Simulation summary

| Compound | Symmetry | Case | Method | Remark | Result |
|---|---|---|---|---|---|
| SiO2(101) (α-cristobalite, 4.9 single silanols/nm²) | - | reaction O-H* + SiH3(NEt2) → O-SiH3* + HNEt2 (first ligand exchange), lateral cell size 1.63 nm² | rev-vdW-DF2//r2SCAN+rVV10 | not checked against measurements | reactant adsorption energy (negative if bound) -0.81 eV; final-state energy with the by-product desorbed, referenced to the isolated reactants -0.57 eV; E(separated products) − E(separated reactants) at the best site found -0.66 eV; energy of reaction with all products still adsorbed, relative to the isolated reactants -1.28 eV; gaseous product desorption energy 0.70 eV |
| aminated monoclinic HfO2(001) slab with 3.8 NH2 and 3.8 OH per nm², both in bridge sites | - | surface Hf atom (bonded to 5 O and N, and to O of the adsorbate; 1.1 Å below the adsorbate-free surface's top heavy atom) beside intact adsorbed O3, θ = 0.95 nm⁻² | PBEsol ΔSCF on r2SCAN+rVV10 geometries | its lab check passed, but had no case like this; the surface is metastable, as it has a lower form; its calibration, in a metal, may not carry over; at best metastable, as a reacted form is lower; a bond of the surface opens; less sure for a transition metal in a compound | binding energy E_b of the hafnium 4f7/2 level with respect to the vacuum level of the surface without adsorbates (calibrated to one measured line) 20.18 eV |
| rhombohedral LaAlO3 | R-3c, rhombohedral | arsenic at an interstitial site, in the energetically most favorable arrangement on its migration route | r2SCAN | rough, as the host's stress is far from linear; depends on the cell's size; a rival form or path lies close; not checked against measurements | lowest principal value of the elastic dipole tensor for q = -1, E_F = E_VBM (positive = expansive) 34.5 eV; middle principal elastic dipole moment at charge -1, Fermi level at VBM (sign convention: positive expands the crystal) 39.5 eV; P_1 in the -1 charge state for E_F = E_v (elastic dipole principal values ordered P_1 ≥ P_2 ≥ P_3, positive for dilatation of the crystal) 53.9 eV |
| Pt_6 cluster on a 1T-PtSe2 monolayer | - | - | r2SCAN+rVV10 | this method missed its lab check; reactions weren't searched for, so a lower one may exist | energy of the configuration with broken surface bonds relative to the lowest-energy intact one -0.98 eV |
| clean Si(001)-(2×1) surface | - | band of the twist of GeH2 bonded to two Ge (one mode per cell) at the reacting site after the step Ge2H6(g) → Ge2H5* + H* (at the two atoms of one dimer (bare Ge and bare Ge)), A_cell = 2.4 nm² | r2SCAN+rVV10 | the product may have lower forms | harmonic normal-mode frequency 611 cm-1; harmonic wavenumber ν̃ of the deuterated analogue (D instead of H) 436 cm-1 |
| reaction Si2Cl6* → 2 SiCl3* on Si-terminated PtSi(011) (axes b < a < c) precovered with 17.7 Pt per nm² | - | lateral cell area: 1.58 nm² | harmonic transition-state theory on RPBE//rev-vdW-DF2 | a lower path, on which other bonds change too, may exist; only an estimate, as no saddle converged; may be too fast, as any rise to the separated fragments isn't counted | log10 of the reaction probability per incident gas molecule at 300 °C -17.7 |
| HBr on fluorinated hex-La2O3(0001), 15.0 F per nm² | - | adsorbed without dissociation, 0.83/nm² | RPBE-D3//r2SCAN+rVV10 | not checked against measurements; one of several forms of this termination; the surface is metastable, as it has a lower form; at best metastable, as a reacted form is lower in r2SCAN+rVV10 | adsorption energy, defined as E(adsorbate/surface) − E(surface) − E(free adsorbate) -0.27 eV |
| uncovered (100) face of copper | - | Cl atom (bonded to Hf, and to Cu of the surface; one of 4 alike) of intact adsorbed HfCl4, θ = 0.99 nm⁻² | PBEsol ΔSCF on r2SCAN+rVV10 geometries | its lab check passed, but had no case like this | Cl 2p3/2 core-level binding energy (CLBE, Fermi-level reference, aligned to one measured peak) 198.73 eV |
| Hf1 O4 Zr1 | Pc, monoclinic | aluminum-for-hafnium substitution complexed with a titanium-for-hafnium substitution, polar orthorhombic phase, Hf and Zr in alternate (001) planes, charge -2, spin 1/2, about C1 symmetry, nucleus: O with 1 Ti at 2.07 Å, 1 Zr at 2.10 Å and 1 Hf at 2.13 Å, 2.07 Å from the atom with the most spin | DD-PBE0 on HSE06 geometries | - | isotropic ¹⁷O hyperfine constant A_iso 3.92 MHz; A_dip(¹⁷O) (A∥ = A_iso + 2A_dip) -2.11 MHz; ¹⁷O C_Q 1.84 MHz; Voronoi atomic spin population ρ 0.017 electrons |
| zinc-blende GaAs | F-43m | B on Ga's site next to Cu on Ga's site, charge -2 | r2SCAN | such values missed their lab check, which had only other elements; one k-point can split like atoms by about 0.3 eV | initial-state chemical shift of the Ga 2p binding energy with respect to the defect-free host, averaged over 2 atoms located 3.3 Å from the center of the defect -0.49 eV; initial-state chemical shift of the Ga 2p binding energy with respect to the defect-free host, averaged over 2 atoms located 3.4 Å from the center of the defect -0.49 eV; initial-state Ga 2p BE shift vs. pristine bulk (one atom, 4.4 Å from defect center) -0.31 eV; initial-state chemical shift of the Ga 2p binding energy with respect to the defect-free host, averaged over 2 atoms located 4.5 Å from the center of the defect -0.57 eV; initial-state chemical shift of the Ga 2p binding energy with respect to the defect-free host, averaged over 2 atoms located 5.2 Å from the center of the defect -0.26 eV; initial-state chemical shift of the Ga 2p binding energy with respect to the defect-free host, averaged over 2 atoms located 5.3 Å from the center of the defect -0.57 eV |
| α-Al2O3 | R-3c, rhombohedral | carbon-for-oxygen substitution complexed with a silicon-for-aluminum substitution, charge 0, spin 1/2, about C1 symmetry, nucleus: C with 1 Si at 1.80 Å and 3 Al at 1.92 to 2.04 Å, part of the defect and with the most spin | HSE06 | - | carbon-13 contact hyperfine coupling 38.5 MHz; ¹³C anisotropic hyperfine parameter b (A∥ = a + 2b) 65.9 MHz; Voronoi atomic spin population ρ 0.736 electrons; local s-channel spin population (PAW-sphere projection) 0.018 electrons; local p-channel spin population (PAW-sphere projection) 0.367 electrons |
| rock salt Zn0.67Mg0.33O with Se on 8.33% of the anion sites | - | cell and ions relaxed to zero stress, single Zn32Mg16O44Se4 SQS cell | PBEsol | the same calculation in r2SCAN+rVV10 missed its lab check | ΔE relative to wurtzite 169.6 meV per formula unit |
| CaTiO3 in the perovskite structure with 1 Zn and 2 La substituting for Ti and Ca, respectively, per 8 f.u. | - | minimum-energy configuration among those sampled, fully optimized, P1 symmetry, a ≤ b ≤ c in pseudocubic notation, monodomain, clamped-cell response at 0 K | LDA | the same calculation in r2SCAN+rVV10 missed its lab check; the perovskite cell's tilts and polarity may come from its cation order; the cell is polar, so this may be a frozen ferroelectric's response; r2SCAN+rVV10 overestimates undoped CaTiO3's permittivity | a-axis relative permittivity between −1 and +1 MV/cm 107; dielectric polarisation induced along a by a 1 MV cm⁻¹ field in the lower-permittivity sense 9.18 μC/cm2; dielectric energy density under 1 MV/cm applied in the less polarizable sense along a 4.21 J/cm³; a-axis polarisation induced by a field of 1 MV/cm in the more polarisable sense 9.50 μC/cm2; dielectric energy density under 1 MV/cm applied in the more polarizable sense along a 4.42 J/cm³ |
| H-terminated Ge(110) except at the reaction site | - | reaction Ga(C2H5)3(g) → Ga(C2H5)2* + C2H5* (dissociative adsorption) at two bonded surface atoms (bare Ge and bare Ge), lateral cell area of 1.36 nm² | r2SCAN+rVV10 | - | transition-state interatomic distance of the Ga–Ge bond made in the reaction 2.60 angstrom; transition-state interatomic distance of the C–Ge bond made in the reaction 2.49 angstrom; R(Ga-C) in the transition-state geometry, bond broken 2.22 angstrom; lower bound on the TS imaginary frequency 332 cm-1 |
| a-InGaZnO4 (cooling rate 3 K/ps) | - | Zn atom (bonded to 4 O; 2.54 Å from the defect) at an O vacancy (charge +2; the missing O was bonded to 2 In and 2 Zn; nearest metals Zn at 2.1 Å, In at 2.2 Å, In at 2.3 Å, Zn at 2.5 Å and Ga at 2.7 Å) | LAK on r2SCAN geometries | such values missed their lab check; a learned potential made the glass; includes a lasting rearrangement of the glass | C_Q(⁶⁷Zn) 24.7 MHz |
| Ti(CH3O)2I2···CH3OH precursor complex on the gas-phase protolysis pathway to Ti(CH3O)3I + HI | - | multiplicity = 1 | ωB97M-V//ωB97X-D3(BJ) | not checked against measurements | H(298 K) − ΣH(free reactants, 298 K) -59.8 kJ/mol |